Relaxed structures from a DFT study of an ordered monolayer of the sulfonic acid C6H6O3S (R-SO3H → RSO3* + H*, R = phenyl, H* on a surface anion) on bare MgO(100)

They can include metastable forms, forms that only their symmetry keeps from distorting, and reference structures, such as a clean host or a free molecule. Many lattices were held, and may come from another functional. Learned potentials proposed many of the starting structures, and made any amorphous part.

A slab (12 C, 12 H, 15 Mg, 21 O and 2 S atoms), relaxed in rev-vdW-DF2 with the first 10 atoms held:
62
Lattice="-5.9328 2.9664 0 -2.9664 -5.9328 0 0 0 30" pbc="T T F"
O -4.468 -4.457 1
Mg -5.951 -2.973 1.04
Mg -2.985 -2.973 1.04
O -7.435 -1.491 1
O -4.468 -1.491 1
O -1.502 -1.491 1
Mg -5.951 -0.007 1.04
Mg -2.985 -0.007 1.04
Mg -0.018 -0.007 1.04
O -4.468 1.476 1
Mg -4.486 -4.454 3.089
O -5.93 -2.993 3.139
Mg -1.5 -1.49 3.107
O -5.97 0.013 3.13
Mg -4.458 1.462 3.127
O -2.99 -2.978 3.19
Mg -7.408 -1.481 3.157
Mg -4.478 -1.489 3.18
O -2.946 -0.025 3.177
O -0.058 0.017 3.169
O -4.476 1.467 5.095
O -4.478 -1.54 5.242
O -7.415 -1.443 5.205
Mg -8.786 -2.961 5.262
Mg -2.971 -2.983 5.33
Mg -6.025 -2.934 5.41
O -1.473 -1.479 5.412
Mg -5.888 -0.052 5.402
O -4.501 -4.535 5.484
Mg -3.151 -0.008 5.456
H -1.548 -1.349 6.402
H -4.379 -4.436 6.466
O -8.745 -2.953 7.337
O -6.417 -3.734 7.418
O -3.135 -3.103 7.371
O -5.368 0.598 7.483
O -2.726 -0.738 7.665
S -4.849 1.938 7.829
S -3.371 -1.947 8.283
O -4.741 -1.765 8.691
H -6.974 -0.685 8.782
C -4.824 2.084 9.59
C -7.332 -0.276 9.727
H -0.774 0.165 9.652
H -2.904 1.116 9.737
C -2.485 -2.369 9.769
C -5.882 2.721 10.24
C -3.726 1.579 10.287
H -5.885 -1.349 10.882
C -6.713 -0.641 10.923
C -2.968 -1.87 10.984
H -3.827 -1.197 10.991
C -5.838 2.841 11.627
C -3.701 1.701 11.677
C -7.181 -0.149 12.14
H -3.681 -5.544 12.15
C -2.345 -2.249 12.172
H -2.848 1.314 12.239
C -4.756 2.328 12.344
H -2.719 -1.864 13.125
H -6.696 -0.451 13.072
H -7.693 -3.5 13.432

A slab (12 C, 12 H, 15 Mg, 21 O and 2 S atoms), relaxed in rev-vdW-DF2 with the first 10 atoms held:
62
Lattice="-5.9328 2.9664 0 -2.9664 -5.9328 0 0 0 30" pbc="T T F"
O -4.468 -4.457 1
Mg -5.951 -2.973 1.04
Mg -2.985 -2.973 1.04
O -7.435 -1.491 1
O -4.468 -1.491 1
O -1.502 -1.491 1
Mg -5.951 -0.007 1.04
Mg -2.985 -0.007 1.04
Mg -0.018 -0.007 1.04
O -4.468 1.476 1
Mg -4.485 -4.457 3.081
O -5.942 -3 3.137
Mg -4.479 -1.489 3.127
Mg -1.496 -1.488 3.112
O -5.966 0.022 3.143
O -2.985 -2.991 3.157
Mg -7.414 -1.492 3.159
O -2.947 -0.006 3.172
O -0.056 0.008 3.196
Mg -4.461 1.475 3.178
O -4.457 -1.532 5.099
O -7.446 -1.445 5.212
O -4.456 1.493 5.232
Mg -2.982 -2.989 5.271
Mg -8.788 -2.964 5.351
Mg -5.998 -2.88 5.436
O -1.537 -1.454 5.352
Mg -5.888 -0.085 5.396
Mg -3.141 -0.023 5.403
O -4.528 -4.505 5.508
H -1.446 -1.542 6.336
H -4.356 -4.458 6.485
O -3.147 -3.067 7.406
O -5.425 -2.224 7.433
O -6.083 0.488 7.438
O -3.428 -0.664 7.474
O -0.223 -0.061 7.451
S -4.037 -1.956 7.851
S -5.597 1.705 8.141
O -4.172 1.798 8.361
H -7.065 -0.398 9.452
H -5.042 -3.925 9.621
C -4.146 -1.957 9.619
H -3.366 0.04 9.826
C -6.287 1.587 9.772
C -4.725 -3.074 10.227
C -6.875 0.39 10.186
H -8.514 -2.39 10.315
C -3.779 -0.826 10.347
C -6.017 2.622 10.672
C -7.172 0.223 11.54
C -4.932 -3.053 11.606
C -3.999 -0.82 11.725
H -7.619 -0.712 11.883
C -0.396 -0.522 12.019
H -5.393 -3.916 12.093
H -3.74 0.066 12.31
C -4.573 -1.927 12.352
C -0.961 -1.726 12.453
H -3.157 -5.653 12.734
H -4.757 -1.907 13.43
H -1.195 -1.866 13.511

A slab (12 C, 12 H, 15 Mg, 21 O and 2 S atoms), relaxed in rev-vdW-DF2 with the first 10 atoms held:
62
Lattice="-5.9328 2.9664 0 -2.9664 -5.9328 0 0 0 30" pbc="T T F"
O -4.468 -4.457 1
Mg -5.951 -2.973 1.04
Mg -2.985 -2.973 1.04
O -7.435 -1.491 1
O -4.468 -1.491 1
O -1.502 -1.491 1
Mg -5.951 -0.007 1.04
Mg -2.985 -0.007 1.04
Mg -0.018 -0.007 1.04
O -4.468 1.476 1
Mg -4.456 -4.457 3.099
Mg -7.434 -1.473 3.092
Mg -4.48 -1.486 3.125
O -5.979 -0.015 3.127
O -2.947 0.009 3.137
O -2.971 -5.897 3.207
O -5.962 -2.977 3.163
O -2.99 -3.016 3.183
Mg -1.495 -1.508 3.179
Mg -4.476 1.468 3.156
O -4.521 -1.484 5.093
O -1.503 -1.494 5.227
O -4.397 1.479 5.185
Mg -5.953 -2.975 5.314
Mg -3.047 -0.068 5.259
Mg -5.944 2.81 5.41
O -4.449 -4.477 5.517
Mg -3.007 -2.805 5.466
Mg -5.849 0.06 5.483
O -7.494 -1.425 5.583
H -4.564 -4.559 6.534
H -7.421 -1.566 6.566
O -5.807 -2.679 7.355
O -3.419 -2.057 7.446
O -5.754 2.515 7.435
O -5.183 -0.325 7.511
S -4.801 -1.715 7.857
O -4.679 -5.045 8.119
S -3.301 -5.463 8.481
O -2.378 -4.363 8.731
H -6.932 0.654 9.017
H -6.208 -3.488 9.626
C -4.815 -1.843 9.616
H -3.425 -0.197 9.823
C -0.473 -0.449 9.99
C -6.751 1.166 9.962
C -5.589 -2.826 10.233
C -4.01 -0.962 10.342
C -3.234 -5.703 11.194
H -2.99 -4.639 11.18
H -7.084 -0.589 11.151
C -6.845 0.475 11.17
C -5.537 -2.936 11.624
C -3.972 -1.086 11.729
H -6.141 -3.697 12.124
H -3.342 -0.41 12.312
C -4.724 -2.076 12.367
C -0.377 -0.472 12.395
C -6.617 1.131 12.38
H -0.208 0.049 13.341
H -6.683 0.575 13.32
H -4.683 -2.171 13.456

A slab (12 C, 12 H, 15 Mg, 21 O and 2 S atoms), relaxed in rev-vdW-DF2 with the first 10 atoms held:
62
Lattice="-5.9328 2.9664 0 -2.9664 -5.9328 0 0 0 30" pbc="T T F"
O -4.468 -4.457 1
Mg -5.951 -2.973 1.04
Mg -2.985 -2.973 1.04
O -7.435 -1.491 1
O -4.468 -1.491 1
O -1.502 -1.491 1
Mg -5.951 -0.007 1.04
Mg -2.985 -0.007 1.04
Mg -0.018 -0.007 1.04
O -4.468 1.476 1
Mg -4.494 -4.431 3.137
O -5.979 -2.975 3.111
O -2.956 -2.96 3.146
Mg -1.511 -1.496 3.095
Mg -4.446 1.486 3.089
Mg -7.421 -1.493 3.167
Mg -4.469 -1.517 3.183
O -5.935 0.038 3.204
O -2.997 -0.018 3.175
O -5.955 2.91 3.18
O -4.526 -4.476 5.108
O -7.442 -1.473 5.21
O -4.409 -1.484 5.243
Mg -2.961 -5.8 5.271
Mg -5.949 -0.149 5.333
Mg -3.078 -3.054 5.392
Mg -2.982 0.015 5.372
O -1.518 -1.548 5.489
O -4.489 1.532 5.513
Mg -5.873 -2.887 5.639
H -1.309 -1.438 6.453
H -4.596 1.422 6.494
O -0.278 -0.016 7.334
O -5.661 0.013 7.39
O -3.871 -3.578 7.456
O -2.638 0.576 7.476
O -6.258 -2.323 7.707
S -4.221 -4.949 7.849
S -6.253 -0.981 8.338
H -3.401 -1.634 8.69
O -7.532 -0.537 8.847
C -4.135 -5.054 9.61
H -5.331 2.615 9.573
C -3.851 -1.441 9.661
C -5.194 -1.079 9.769
H -5.917 -3.863 9.866
C -3.093 -5.768 10.202
C -5.104 -4.393 10.366
H -2.046 -1.871 10.729
C -3.094 -1.588 10.822
C -5.782 -0.862 11.022
H -6.841 -0.613 11.08
C -3.012 -5.8 11.596
C -5.005 -4.429 11.755
C -3.666 -1.369 12.074
H -5.174 2.535 12.074
C -5.009 -1.002 12.175
C -3.959 -5.122 12.368
H -5.75 -3.912 12.362
H -3.059 -1.487 12.976
H -5.467 -0.837 13.155
H -3.888 -5.144 13.459

A slab (12 C, 12 H, 18 Mg, 24 O and 2 S atoms), relaxed in rev-vdW-DF2 with the first 12 atoms held:
68
Lattice="5.9328 0 0 0 8.8991 0 0 0 30" pbc="T T F"
O 1.464 1.476 1
O 4.431 1.476 1
Mg 2.948 2.96 1.04
Mg 5.915 2.96 1.04
O 1.464 4.442 1
O 4.431 4.442 1
Mg 2.948 5.926 1.04
Mg 5.915 5.926 1.04
O 1.464 7.408 1
O 4.431 7.408 1
Mg 2.948 8.892 1.04
Mg 5.915 8.892 1.04
Mg 4.434 1.499 3.125
O 2.944 2.964 3.102
O 5.914 2.96 3.091
Mg 1.47 7.406 3.111
Mg 4.43 7.412 3.104
Mg 1.459 1.506 3.156
Mg 1.453 4.416 3.153
Mg 4.44 4.413 3.159
O 2.954 5.966 3.204
O 5.91 5.968 3.208
O 2.941 8.849 3.19
O 5.921 8.844 3.186
O 4.428 1.481 5.109
O 1.461 1.524 5.224
O 1.466 4.414 5.188
O 4.424 4.402 5.223
Mg 5.931 0.147 5.309
Mg 2.941 2.962 5.281
Mg 2.965 5.766 5.344
Mg 2.947 0.185 5.383
Mg 5.883 2.94 5.445
Mg 5.908 5.74 5.378
O 4.428 7.37 5.506
O 1.465 7.486 5.459
H 1.502 7.361 6.439
H 4.485 7.443 6.489
O 5.714 0.091 7.43
O 2.72 6.002 7.417
O 3.333 0.603 7.507
O 5.034 2.453 7.514
O 0.304 5.692 7.484
S 4.687 1.076 7.89
O 1.828 3.791 8.034
S 1.602 5.225 8.047
H 5.7 6.865 9.585
C 4.726 1.098 9.664
H 0.646 2.221 9.653
C 1.596 5.732 9.748
H 2.86 0.036 9.901
H 3.435 4.659 10.14
C 0.57 6.534 10.248
C 5.797 1.768 10.269
C 3.689 0.537 10.408
C 2.647 5.289 10.56
C 0.593 6.893 11.599
C 5.818 1.876 11.659
C 3.722 0.66 11.801
C 2.66 5.66 11.904
H 5.726 7.521 11.999
H 0.71 2.405 12.144
H 2.909 0.235 12.394
C 4.779 1.331 12.422
C 1.632 6.456 12.423
H 3.479 5.325 12.546
H 4.792 1.433 13.51
H 1.644 6.738 13.479

A slab (12 C, 12 H, 18 Mg, 24 O and 2 S atoms), relaxed in rev-vdW-DF2 with the first 12 atoms held:
68
Lattice="5.9328 0 0 0 8.8991 0 0 0 30" pbc="T T F"
O 1.464 1.476 1
O 4.431 1.476 1
Mg 2.948 2.96 1.04
Mg 5.915 2.96 1.04
O 1.464 4.442 1
O 4.431 4.442 1
Mg 2.948 5.926 1.04
Mg 5.915 5.926 1.04
O 1.464 7.408 1
O 4.431 7.408 1
Mg 2.948 8.892 1.04
Mg 5.915 8.892 1.04
Mg 4.426 1.503 3.139
O 2.946 2.961 3.099
O 5.912 2.957 3.099
Mg 1.459 4.415 3.14
Mg 1.467 7.405 3.103
Mg 4.433 7.412 3.103
Mg 1.467 1.509 3.16
Mg 4.434 4.409 3.16
O 2.956 5.97 3.195
O 5.909 5.969 3.199
O 2.941 8.848 3.199
O 5.922 8.847 3.193
O 4.429 1.489 5.142
O 1.462 4.427 5.145
O 1.46 1.521 5.227
O 4.425 4.397 5.227
Mg 0 0.147 5.317
Mg 2.965 5.771 5.318
Mg 2.944 0.181 5.381
Mg 5.892 2.945 5.378
Mg 2.926 2.972 5.374
Mg 5.91 5.738 5.381
O 4.434 7.352 5.489
O 1.467 7.467 5.487
H 1.505 7.366 6.469
H 4.471 7.449 6.471
O 5.721 0.027 7.412
O 2.751 5.895 7.412
O 3.317 0.421 7.504
O 0.346 5.507 7.501
O 4.919 2.34 7.693
O 1.944 3.587 7.713
S 4.646 0.925 7.942
S 1.673 5.004 7.947
C 4.692 0.736 9.705
C 1.714 5.215 9.708
H 0.596 1.877 9.825
H 3.558 4.089 9.85
H 5.811 6.347 9.798
H 2.862 8.494 9.816
C 3.687 0.041 10.378
C 5.762 1.331 10.385
C 2.786 4.637 10.399
C 0.704 5.914 10.368
C 5.816 1.228 11.774
C 2.838 4.765 11.786
C 0.766 6.03 11.76
C 3.752 8.848 11.772
H 0.712 1.692 12.316
H 3.669 4.315 12.337
H 5.91 6.572 12.288
H 2.967 8.311 12.31
C 4.811 0.542 12.466
C 1.827 5.456 12.465
H 4.853 0.474 13.556
H 1.867 5.544 13.555

A slab (12 C, 12 H, 18 Mg, 24 O and 2 S atoms), relaxed in rev-vdW-DF2 with the first 12 atoms held:
68
Lattice="5.9328 0 0 0 8.8991 0 0 0 30" pbc="T T F"
O 1.464 1.476 1
O 4.431 1.476 1
Mg 2.948 2.96 1.04
Mg 5.915 2.96 1.04
O 1.464 4.442 1
O 4.431 4.442 1
Mg 2.948 5.926 1.04
Mg 5.915 5.926 1.04
O 1.464 7.408 1
O 4.431 7.408 1
Mg 2.948 8.892 1.04
Mg 5.915 8.892 1.04
Mg 1.459 1.478 3.111
Mg 4.431 1.472 3.104
O 2.948 5.924 3.09
O 5.917 5.92 3.103
Mg 4.427 7.385 3.125
O 2.938 0.04 3.188
O 5.919 0.036 3.192
O 2.951 2.916 3.208
O 5.908 2.917 3.205
Mg 1.477 4.469 3.153
Mg 4.421 4.472 3.16
Mg 1.47 7.377 3.157
O 4.433 7.403 5.111
O 1.463 4.469 5.186
O 4.436 4.482 5.224
O 1.468 7.359 5.226
Mg 5.895 3.118 5.344
Mg 5.921 5.92 5.284
Mg 2.929 8.736 5.312
Mg 2.952 3.143 5.378
Mg 5.915 8.699 5.382
O 1.46 1.397 5.464
O 4.428 1.512 5.509
Mg 2.979 5.944 5.451
H 1.433 1.521 6.444
H 4.382 1.444 6.494
O 0.199 2.903 7.419
O 3.142 8.772 7.438
O 2.618 3.188 7.486
O 3.863 6.42 7.517
O 5.532 8.3 7.504
S 4.187 7.804 7.893
S 1.323 3.675 8.041
O 1.114 5.113 8.01
H 3.111 2.003 9.603
C 1.318 3.194 9.75
H 2.34 6.603 9.67
C 4.16 7.778 9.666
H 0.064 8.895 9.89
H 5.444 4.326 10.125
C 2.318 2.366 10.26
C 3.116 7.076 10.281
C 5.187 8.369 10.403
C 0.28 3.678 10.555
C 2.283 2.024 11.615
C 3.112 6.963 11.67
C 5.171 8.241 11.795
C 0.253 3.323 11.902
H 3.062 1.377 12.024
H 2.308 6.409 12.162
C 1.256 2.503 12.432
C 4.141 7.538 12.425
H 0.044 8.688 12.38
H 5.377 3.689 12.54
H 1.234 2.234 13.492
H 4.142 7.433 13.513

A slab (12 C, 12 H, 21 Mg, 27 O and 2 S atoms), relaxed in rev-vdW-DF2 with the first 14 atoms held:
74
Lattice="-8.8991 2.9664 0 -2.9664 -5.9328 0 0 0 30" pbc="T T F"
O -4.468 -4.457 1
Mg -8.917 -2.973 1.04
Mg -5.951 -2.973 1.04
Mg -2.985 -2.973 1.04
O -10.401 -1.491 1
O -7.435 -1.491 1
O -4.468 -1.491 1
O -1.502 -1.491 1
Mg -8.917 -0.007 1.04
Mg -5.951 -0.007 1.04
Mg -2.985 -0.007 1.04
Mg -0.018 -0.007 1.04
O -7.435 1.476 1
O -4.468 1.476 1
O -8.918 -2.973 3.116
Mg -10.388 -1.495 3.131
Mg -4.49 -1.489 3.082
Mg -1.479 -1.492 3.081
Mg -4.481 1.479 3.131
Mg -4.468 -4.457 3.17
O -5.923 -2.963 3.155
O -2.988 -2.921 3.19
Mg -7.421 -1.485 3.176
O -2.981 -0.061 3.19
O -8.93 0.016 3.156
O -5.938 -0.031 3.156
O -0.047 -0.018 3.156
Mg -7.447 1.471 3.176
O -10.366 -1.474 5.134
O -4.5 1.46 5.133
O -4.469 -4.456 5.231
Mg -8.917 -2.974 5.237
Mg -3 -3.109 5.286
O -7.396 -1.499 5.271
Mg -2.968 0.127 5.285
O -7.472 1.485 5.269
Mg -6.059 -3.034 5.426
Mg -11.777 -2.913 5.43
Mg -8.853 -0.105 5.411
Mg -6.015 0.092 5.417
O -4.476 -1.523 5.532
O -1.49 -1.46 5.538
H -1.657 -1.538 6.509
H -4.316 -1.445 6.503
O -2.842 -3.03 7.405
O -3.128 0.049 7.403
O -6.678 -3.5 7.59
O -11.208 -2.453 7.57
O -9.395 -0.715 7.597
O -5.485 0.658 7.568
S -10.784 -1.087 7.928
S -4.104 1.052 7.923
H -3.865 -1.234 9.64
H -3.798 -5.181 9.736
C -2.011 -3.964 9.696
C -4.027 0.925 9.69
H -9.142 0.222 9.892
H -7.138 -2.875 9.978
C -3.077 -4.612 10.328
C -3.944 -0.344 10.271
C -9.965 -0.267 10.418
C -7.083 -3.85 10.466
C -3.19 -4.529 11.716
C -3.959 -0.45 11.661
C -10.089 -0.193 11.807
C -7.099 -3.972 11.857
H -3.889 -1.437 12.124
H -4.021 -5.03 12.218
H -9.353 0.374 12.383
C -2.246 -3.807 12.454
H -7.171 -3.074 12.474
C -4.057 0.699 12.452
H -2.334 -3.75 13.541
H -4.073 0.61 13.541

A slab (12 C, 12 H, 21 Mg, 27 O and 2 S atoms), relaxed in rev-vdW-DF2 with the first 14 atoms held:
74
Lattice="-8.8991 2.9664 0 -2.9664 -5.9328 0 0 0 30" pbc="T T F"
O -4.468 -4.457 1
Mg -8.917 -2.973 1.04
Mg -5.951 -2.973 1.04
Mg -2.985 -2.973 1.04
O -10.401 -1.491 1
O -7.435 -1.491 1
O -4.468 -1.491 1
O -1.502 -1.491 1
Mg -8.917 -0.007 1.04
Mg -5.951 -0.007 1.04
Mg -2.985 -0.007 1.04
Mg -0.018 -0.007 1.04
O -7.435 1.476 1
O -4.468 1.476 1
Mg -4.445 -4.458 3.083
Mg -7.447 -1.486 3.132
Mg -1.489 -1.495 3.13
O -8.918 -0.008 3.117
Mg -4.49 1.477 3.081
O -2.997 -5.917 3.156
O -8.904 -2.998 3.157
O -5.948 -3.026 3.191
O -3.013 -2.985 3.155
Mg -10.414 -1.496 3.176
Mg -4.467 -1.491 3.17
O -5.923 0.003 3.156
O -2.989 0.046 3.191
Mg -7.421 1.48 3.176
O -7.47 -1.508 5.137
O -1.469 -1.476 5.132
O -4.466 -1.491 5.232
Mg -8.917 -0.007 5.237
Mg -5.935 -2.838 5.284
O -10.438 -1.483 5.272
Mg -2.999 -0.142 5.284
O -7.395 1.466 5.269
Mg -8.981 -2.877 5.409
Mg -2.876 -2.914 5.428
Mg -6.056 -0.068 5.433
Mg -8.853 2.86 5.416
O -4.459 -4.422 5.528
O -4.477 1.444 5.538
H -4.621 -4.503 6.499
H -7.275 -4.408 6.508
O -6.093 -2.921 7.4
O -2.833 -0.062 7.402
O -2.241 -2.444 7.595
O -8.434 -2.257 7.616
O -0.473 -0.664 7.557
O -6.614 -0.528 7.569
S -7.04 -1.892 7.931
S -1.851 -1.06 7.92
H -5.071 -4.7 9.626
C -6.886 -1.981 9.697
C -1.915 -0.924 9.687
H -5.101 -0.761 9.701
H -8.646 -3.207 9.928
H -1.736 -3.053 9.984
C -5.809 -1.332 10.307
C -2.006 0.347 10.26
C -7.814 -2.715 10.437
C -1.8 -2.076 10.467
C -5.666 -1.417 11.692
C -1.974 0.462 11.651
C -7.661 -2.791 11.823
C -1.769 -1.946 11.857
H -5.013 -4.482 12.108
H -4.826 -0.915 12.177
H -8.382 -3.361 12.414
C -6.594 -2.14 12.449
C -1.851 -0.682 12.446
H -1.679 -2.839 12.479
H -6.483 -2.199 13.534
H -1.822 -0.586 13.534

A slab (12 C, 12 H, 21 Mg, 27 O and 2 S atoms), relaxed in rev-vdW-DF2 with the first 14 atoms held:
74
Lattice="-8.8991 2.9664 0 -2.9664 -5.9328 0 0 0 30" pbc="T T F"
O -4.468 -4.457 1
Mg -8.917 -2.973 1.04
Mg -5.951 -2.973 1.04
Mg -2.985 -2.973 1.04
O -10.401 -1.491 1
O -7.435 -1.491 1
O -4.468 -1.491 1
O -1.502 -1.491 1
Mg -8.917 -0.007 1.04
Mg -5.951 -0.007 1.04
Mg -2.985 -0.007 1.04
Mg -0.018 -0.007 1.04
O -7.435 1.476 1
O -4.468 1.476 1
O -2.988 -2.969 3.126
Mg -7.447 -1.492 3.078
Mg -4.448 -1.503 3.144
O -3.009 0.032 3.148
O -0.015 -0.008 3.128
Mg -7.458 1.486 3.145
Mg -4.466 1.482 3.065
Mg -4.439 -4.461 3.17
O -8.869 -2.979 3.21
O -6.002 -2.97 3.204
Mg -10.419 -1.479 3.191
Mg -1.494 -1.502 3.162
O -8.896 -0.045 3.155
O -5.95 -0.007 3.161
O -7.424 1.429 5.143
O -4.477 -4.484 5.243
O -1.505 -1.49 5.236
O -4.483 -1.432 5.157
O -10.394 -1.458 5.278
Mg -2.919 -0.086 5.26
Mg -5.95 -0.006 5.26
Mg -9.095 -2.978 5.393
Mg -5.79 -2.986 5.352
Mg -2.967 -2.974 5.441
Mg -0.052 0.014 5.403
Mg -8.971 0.081 5.363
O -7.469 -1.516 5.535
O -7.405 -4.452 5.555
H -7.348 -1.526 6.518
H -4.503 1.461 6.542
O -5.815 -2.632 7.427
O -9.234 -3.59 7.478
O -3.356 -2.599 7.51
O -8.694 2.72 7.505
O -7.857 0.416 7.64
O -4.649 -0.503 7.842
S -7.591 1.838 7.938
S -4.598 -1.961 7.992
H -3.451 -4.087 9.554
C -4.675 -2.316 9.729
C -7.529 1.934 9.71
H -8.493 -3.195 9.762
H -9.526 1.119 9.898
H -5.919 -0.596 10.133
C -4.026 -3.447 10.228
C -9.349 -3.531 10.352
C -8.642 1.484 10.428
C -5.43 -1.478 10.553
C -4.13 -3.736 11.59
C -9.317 -3.517 11.75
C -8.597 1.502 11.821
C -5.529 -1.78 11.912
H -3.624 -4.617 11.992
H -8.421 -3.159 12.261
C -4.88 -2.906 12.429
H -9.46 1.151 12.393
C -7.452 1.966 12.481
H -6.11 -1.127 12.567
H -4.957 -3.137 13.494
H -7.421 1.975 13.573
